Simulation summary

PBEsol ΔSCF on r2SCAN+rVV10 geometries predicts that an O atom (in C8H21HfN2O; bonded to H and Hf; accepting an H bond from O) of the adsorbed product of the step O-Hf(NEt2)3* + H2O → O-Hf(NEt2)2(OH)* + HNEt2 (earlier: Hf(NEt2)4 binds at O-H and loses NEt2 as HNEt2) on α-cristobalite SiO₂(101) surface with 4.9 single silanol groups per nm² (at a coverage of 0.61/nm²) (remark: its lab check passed, but had no case like this; the product may have lower forms) has a binding energy Eb of the oxygen 1s level with respect to the vacuum level of the surface without adsorbates (calibrated to one measured line) of 537.07 eV and an O 1s relative binding energy (substrate line set to zero) of -0.87 eV.